m-hafnium oxide, substitutional strontium on the hafnium site (Sr_Hf), N↑ − N↓ equivalent to 2 μB at q = +2 and 1 μB at q = +1, higher-lying local minimum at q = +1 / r²SCAN (remark: one charge would lose its carrier to a band; from an extrapolated curve; such values missed their lab check) / Franck–Condon shift d_FC in charge state +2, from the geometry of charge state +1 0.76 eV / dimensionless Huang–Rhys coupling constant S for the defect relaxing in charge state +2 from its charge +1 geometry 22